Task: estimate the r2SCAN+rVV10 result for PrTbYb2S6 [P2_1/m].
Answer: net magnetization M excluding the 4f moments of praseodymium and terbium 0.00 μB per formula unit